Compound  Symmetry  Theory  Remark  Average volume per atom [Å³ per atom]
Ti5Al2  C2/m, monoclinic  EAM (force field)  doubtful: it relaxed to a cell whose proportions differ from the given one's by over 8%  17